reaction CHC* → CH* + C* on Ni/Si-terminated NiSi(010) (axes b < a < c)
functional: harmonic transition-state theory on rev-vdW-DF2
remark: this method missed its lab check on barriers; the saddle has no imaginary mode on a rigid slab; the barrier may be too low, as DFT didn't follow the whole path
log10 of the forward rate constant in s⁻¹ (200 °C): 4.4
log10 of the forward rate constant in s⁻¹ (300 °C): 5.9
log10 of the forward rate constant in s⁻¹ (400 °C): 7.0
log10 of the backward rate constant in s⁻¹ (300 °C, per site at unit coverages): 4.2

reaction Ti(N(CH3)2)2(NH)* → Ti(N(CH3)2)2N* + H* on N/Ti-terminated TiN(100)
functional: harmonic transition-state theory on RPBE//rev-vdW-DF2
log10 of the forward rate constant in s⁻¹ (200 °C): 0.1
log10 of the forward rate constant in s⁻¹ (300 °C): 2.2
log10 of the forward rate constant in s⁻¹ (400 °C): 3.7
log10 of the backward rate constant in s⁻¹ (300 °C, per site at unit coverages): 7.3

splitting of Al(CH₃)₃Br* into co-products Al(CH₃)₂Br* and CH₃* on the (321) face of molybdenum
functional: harmonic transition-state theory on r2SCAN+rVV10//rev-vdW-DF2
remark: the same calculation in rev-vdW-DF2 missed its lab check on barriers; the saddle is mainly another motion than the bond's breaking
log10 of the forward rate constant in s⁻¹ (200 °C): 10.5
log10 of the forward rate constant in s⁻¹ (300 °C): 10.9
log10 of the forward rate constant in s⁻¹ (400 °C): 11.1
log10 of the backward rate constant in s⁻¹ (300 °C, per site at unit coverages): -3.5

elementary step SiH₃N(C(CH₃)(NCH₃))(CH₃)* → SiH₃* + Me-amd* on the (111) surface of copper, Me-amd: N,N'-dimethylacetamidinate
functional: harmonic transition-state theory on r2SCAN+rVV10//rev-vdW-DF2
remark: the same calculation in rev-vdW-DF2 missed its lab check on barriers; it probably has a faster way to split
log10 of the forward rate constant in s⁻¹ (200 °C): 8.0
log10 of the forward rate constant in s⁻¹ (300 °C): 8.8
log10 of the forward rate constant in s⁻¹ (400 °C): 9.4
log10 of the backward rate constant in s⁻¹ (300 °C, per site at unit coverages): 6.0
log10 of the reaction probability per collision from the gas (300 °C): 0.0

reaction Rh(EtCp)* + O* → Rh(cyclo[C(CHCH3)CHCHCHCH])* + OH* on Rh(211)
functional: harmonic transition-state theory on rev-vdW-DF2
remark: this method missed its lab check on barriers
log10 of the forward rate constant in s⁻¹ (200 °C, per site at unit coverages): 2.1
log10 of the forward rate constant in s⁻¹ (300 °C, per site at unit coverages): 4.1
log10 of the forward rate constant in s⁻¹ (400 °C, per site at unit coverages): 5.5
log10 of the backward rate constant in s⁻¹ (300 °C, per site at unit coverages): 0.1

the reaction CH3F* → CH3* + F* on Ru/Si-terminated CsCl-type RuSi(110)
functional: harmonic transition-state theory on r2SCAN+rVV10//rev-vdW-DF2
remark: the same calculation in rev-vdW-DF2 missed its lab check on barriers
log10 of the forward rate constant in s⁻¹ (200 °C): 1.0
log10 of the forward rate constant in s⁻¹ (300 °C): 3.1
log10 of the forward rate constant in s⁻¹ (400 °C): 4.6
log10 of the backward rate constant in s⁻¹ (300 °C, per site at unit coverages): -5.8
log10 of the reaction probability per collision from the gas (300 °C): -8.7

*CH₃CH(CH₃)CH(CH₃)CH₃ → *CH₃CH(CH₃)C(CH₃)CH₃ + *H over Ru(0001)
functional: harmonic transition-state theory on RPBE//rev-vdW-DF2
remark: the reactant is unbound in this method, so this means little
log10 of the forward rate constant in s⁻¹ (200 °C): -0.6
log10 of the forward rate constant in s⁻¹ (300 °C): 1.6
log10 of the forward rate constant in s⁻¹ (400 °C): 3.2

loss of one H atom from adsorbed SiHN(CH₃)₂ to the surface, forming SiN(CH₃)₂* and H*, on Si-terminated MoSi₂(112) in the tetragonal phase
functional: harmonic transition-state theory on r2SCAN+rVV10//rev-vdW-DF2
remark: the same calculation in rev-vdW-DF2 missed its lab check on barriers; the surface itself rearranges; a lower path, on which other bonds change too, may exist; the barrier may be too low, as DFT didn't follow the whole path
log10 of the forward rate constant in s⁻¹ (200 °C): 4.0
log10 of the forward rate constant in s⁻¹ (300 °C): 5.8
log10 of the forward rate constant in s⁻¹ (400 °C): 7.0

*BHBr₂ → *BBr₂ + *H over W(110)
functional: harmonic transition-state theory on RPBE//rev-vdW-DF2
log10 of the forward rate constant in s⁻¹ (200 °C): 9.3
log10 of the forward rate constant in s⁻¹ (300 °C): 10.1
log10 of the forward rate constant in s⁻¹ (400 °C): 10.7
log10 of the backward rate constant in s⁻¹ (300 °C, per site at unit coverages): 9.7
log10 of the reaction probability per collision from the gas (300 °C): 0.0

*CH₂CHCH₂ → *CH₂CHCH + *H over Co(0001)
functional: harmonic transition-state theory on rev-vdW-DF2
remark: this method missed its lab check on barriers
log10 of the forward rate constant in s⁻¹ (200 °C): 9.0
log10 of the forward rate constant in s⁻¹ (300 °C): 9.7
log10 of the forward rate constant in s⁻¹ (400 °C): 10.2
log10 of the backward rate constant in s⁻¹ (300 °C, per site at unit coverages): 8.9

splitting of adsorbed CO into C and O adatoms on Al/Ir-terminated IrAl(110)
functional: harmonic transition-state theory on optB88-vdW//rev-vdW-DF2
remark: the same calculation in rev-vdW-DF2 missed its lab check on barriers
log10 of the forward rate constant in s⁻¹ (200 °C): -17.2
log10 of the forward rate constant in s⁻¹ (300 °C): -12.1
log10 of the forward rate constant in s⁻¹ (400 °C): -8.5
log10 of the backward rate constant in s⁻¹ (300 °C, per site at unit coverages): 0.9
log10 of the reaction probability per collision from the gas (300 °C): -10.0

IrCl(CO)₃_ads + AlH₂_ads → Ir(CO)₃_ads + AlH₂Cl_ads over Ir(111)
functional: harmonic transition-state theory on RPBE//rev-vdW-DF2
remark: a bond is so stretched that an adsorbate may be little more than its pieces
log10 of the forward rate constant in s⁻¹ (200 °C, per site at unit coverages): 9.0
log10 of the forward rate constant in s⁻¹ (300 °C, per site at unit coverages): 9.6
log10 of the forward rate constant in s⁻¹ (400 °C, per site at unit coverages): 10.1
log10 of the backward rate constant in s⁻¹ (300 °C, per site at unit coverages): -6.5

the reaction NH* + O* → OH* + N* on Al/Ni-terminated NiAl(110)
functional: harmonic transition-state theory on r2SCAN+rVV10//rev-vdW-DF2
remark: the same calculation in rev-vdW-DF2 missed its lab check on barriers
log10 of the forward rate constant in s⁻¹ (200 °C, per site at unit coverages): -5.0
log10 of the forward rate constant in s⁻¹ (300 °C, per site at unit coverages): -1.8
log10 of the forward rate constant in s⁻¹ (400 °C, per site at unit coverages): 0.4
log10 of the backward rate constant in s⁻¹ (300 °C, per site at unit coverages): 4.1

the reaction HfBr* → Hf* + Br* on Si-terminated HfSi(210) (axes b < c < a)
functional: harmonic transition-state theory on optB88-vdW//rev-vdW-DF2
remark: the same calculation in rev-vdW-DF2 missed its lab check on barriers
log10 of the forward rate constant in s⁻¹ (200 °C): 2.0
log10 of the forward rate constant in s⁻¹ (300 °C): 3.8
log10 of the forward rate constant in s⁻¹ (400 °C): 5.1
log10 of the backward rate constant in s⁻¹ (300 °C, per site at unit coverages): 11.8

elementary step SiH₂* → SiH* + H* on the Ni-terminated (100) surface of δ-Ni₂Si (axes b < a < c)
functional: harmonic transition-state theory on r2SCAN+rVV10//rev-vdW-DF2
remark: the same calculation in rev-vdW-DF2 missed its lab check on barriers; the surface itself rearranges
log10 of the forward rate constant in s⁻¹ (200 °C): 9.5
log10 of the forward rate constant in s⁻¹ (300 °C): 10.2
log10 of the forward rate constant in s⁻¹ (400 °C): 10.7
log10 of the backward rate constant in s⁻¹ (300 °C, per site at unit coverages): 10.1

CuH* → Cu* + H* on Al-terminated θ-CuAl₂(001)
functional: harmonic transition-state theory on optB88-vdW//rev-vdW-DF2
remark: the same calculation in rev-vdW-DF2 missed its lab check on barriers; the surface itself rearranges
log10 of the forward rate constant in s⁻¹ (200 °C): 9.7
log10 of the forward rate constant in s⁻¹ (300 °C): 10.4
log10 of the forward rate constant in s⁻¹ (400 °C): 10.8

MoO₂(NH₃)* → MoO(NH₂)(OH)* on the Mo/N-terminated β-Mo₂N(001) surface
functional: harmonic transition-state theory on rev-vdW-DF2
remark: this method missed its lab check on barriers
log10 of the forward rate constant in s⁻¹ (200 °C): 1.2
log10 of the forward rate constant in s⁻¹ (300 °C): 3.1
log10 of the forward rate constant in s⁻¹ (400 °C): 4.4
log10 of the backward rate constant in s⁻¹ (300 °C): 6.6

the reaction CH2C* → CHC* + H* on Si-terminated PtSi(011) (axes b < a < c)
functional: harmonic transition-state theory on optB88-vdW//rev-vdW-DF2
remark: the same calculation in rev-vdW-DF2 missed its lab check on barriers; the surface itself rearranges
log10 of the forward rate constant in s⁻¹ (200 °C): 5.7
log10 of the forward rate constant in s⁻¹ (300 °C): 7.1
log10 of the forward rate constant in s⁻¹ (400 °C): 8.0

the reaction TiBr* + H* → Ti* + HBr* on Al-terminated Al3Ti(110)
functional: harmonic transition-state theory on rev-vdW-DF2
remark: this method missed its lab check on barriers; the program warned about an electronic state; a lower minimum lies just before the saddle; the saddle is mainly another motion than the bond's breaking
log10 of the forward rate constant in s⁻¹ (200 °C, per site at unit coverages): -11.9
log10 of the forward rate constant in s⁻¹ (300 °C, per site at unit coverages): -7.4
log10 of the forward rate constant in s⁻¹ (400 °C, per site at unit coverages): -4.2

the reaction Ir(acac)* + H* → Ir* + Hacac* on Si-terminated IrSi(011) (axes b < a < c), Hacac: acetylacetone (enol), acac: acetylacetonate
functional: harmonic transition-state theory on rev-vdW-DF2
remark: this method missed its lab check on barriers
log10 of the forward rate constant in s⁻¹ (200 °C, per site at unit coverages): -2.3
log10 of the forward rate constant in s⁻¹ (300 °C, per site at unit coverages): 0.4
log10 of the forward rate constant in s⁻¹ (400 °C, per site at unit coverages): 2.3
log10 of the backward rate constant in s⁻¹ (300 °C, per site at unit coverages): 7.5

surface reaction PH₂_ads → PH_ads + H_ads on RhAl(110), Al/Rh termination
functional: harmonic transition-state theory on RPBE//rev-vdW-DF2
log10 of the forward rate constant in s⁻¹ (200 °C): 9.4
log10 of the forward rate constant in s⁻¹ (300 °C): 10.1
log10 of the forward rate constant in s⁻¹ (400 °C): 10.6
log10 of the backward rate constant in s⁻¹ (300 °C, per site at unit coverages): 10.2

the reaction CHCHC* → CHC* + CH* on Si-terminated TaSi2(10-12)
functional: harmonic transition-state theory on RPBE//rev-vdW-DF2
remark: the surface itself rearranges; a much lower path may exist
log10 of the forward rate constant in s⁻¹ (200 °C): -5.3
log10 of the forward rate constant in s⁻¹ (300 °C): -2.1
log10 of the forward rate constant in s⁻¹ (400 °C): 0.2

reaction CoCp(CO)2* + H* → Co(CO)2* + CpH* on Si-terminated CoSi2(111)
functional: harmonic transition-state theory on optB88-vdW//rev-vdW-DF2
remark: the same calculation in rev-vdW-DF2 missed its lab check on barriers; DFT didn't follow the whole path
log10 of the forward rate constant in s⁻¹ (200 °C, per site at unit coverages): -0.4
log10 of the forward rate constant in s⁻¹ (300 °C, per site at unit coverages): 1.9
log10 of the forward rate constant in s⁻¹ (400 °C, per site at unit coverages): 3.6
log10 of the backward rate constant in s⁻¹ (300 °C, per site at unit coverages): -4.3

surface reaction AlH₂Br* → AlHBr* + H* on the Al-terminated γ-TiAl(110) surface
functional: harmonic transition-state theory on rev-vdW-DF2
remark: this method missed its lab check on barriers; a bond is so stretched that an adsorbate may be little more than its pieces
log10 of the forward rate constant in s⁻¹ (200 °C): 11.6
log10 of the forward rate constant in s⁻¹ (300 °C): 11.8
log10 of the forward rate constant in s⁻¹ (400 °C): 11.9